First-principles data

1. amorphous HfO2 with 6.7 F per nm², surface Hf atom (bonded to 5 O and F, and to Cl of the adsorbate; 3.4 Å below the adsorbate-free surface's top heavy atom) beside reacted Si2Cl6 (split into Cl5FSi2 (with F from the slab, on Hf) and Cl (on Hf)), coverage 0.84 per nm²: PBEsol ΔSCF on r2SCAN+rVV10 geometries (remark: its lab check passed, but had no case like this; one small patch, and a learned potential made the glass; the surface is metastable, as it has a lower form; its calibration, in a metal, may not carry over; other products may be lower; less sure for a transition metal in a compound) BE(Hf 4f7/2) relative to E_vac of the surface prior to adsorption (single-line experimental calibration) 22.19 eV